Simulation summary

We ran PBEsol on Cu1 Sc1 Ti4 (P4/mmm, No. 123) (remark: without LO-TO splitting) and found that its top optical phonon is 270 cm⁻¹.
We ran PBEsol on Ge2 Ti2 V1 Zr1 (P-4m2, No. 115) (biaxial ε∥ = -1.5%, (001) plane) (remark: without LO-TO splitting) and found that its top optical phonon is 331 cm⁻¹.
We ran BLYP on Al1 B2 Ga1 P4 (Pm, No. 6) (remark: without LO-TO splitting) and found that its top optical phonon is 682 cm⁻¹.
When N1 Y2 (R-3m, No. 166) is calculated with HSE06+D3(BJ) (remark: without LO-TO splitting), the top optical phonon is 404 cm⁻¹.
We ran PBEsol on Cl3 Ge1 Na1 (R3c, No. 161) (biaxial ε∥ = +0.75%, (0001) plane) (remark: without LO-TO splitting) and found that its top optical phonon is 290 cm⁻¹.
When Ga2 S1 Si1 (I-42d, No. 122) is calculated with PBEsol (remark: without LO-TO splitting), the top optical phonon is 402 cm⁻¹.
We ran MACE-MPA-0 (machine-learned potential) on Bi1 Ga2 Sb1 (I-42d, No. 122) (remark: without LO-TO splitting) and found that its top optical phonon is 192 cm⁻¹.
We ran PET-OMat-S (machine-learned potential) on Au2 V3 (I4/mmm, No. 139) (remark: without LO-TO splitting) and found that its top optical phonon is 306 cm⁻¹.
When La1 Os1 Si3 (I4mm, No. 107) (biaxial ε∥ = -1%, (001) plane) is calculated with PET-OMat-S (machine-learned potential) (remark: without LO-TO splitting), the top optical phonon is 393 cm⁻¹.
We ran PET-OMAD-S (machine-learned potential) on B1 In4 P5 (R3m, No. 160) (remark: without LO-TO splitting) and found that its top optical phonon is 695 cm⁻¹.
When Al4 Co1 Ni2 Rh1 (Pmmm, No. 47) is calculated with PBEsol (remark: without LO-TO splitting), the top optical phonon is 414 cm⁻¹.
We ran r²SCAN+D3(BJ) on HfS3 (hafnium trisulfide) (P21/m, No. 11) (+1.5% uniaxial strain parallel to [010]) (remark: without LO-TO splitting) and found that its top optical phonon is 534 cm⁻¹. In the lab, unstrained HfS3 (P21/m) shows a highest zone-centre phonon of 524 cm⁻¹ (298 K, Ag mode, Raman).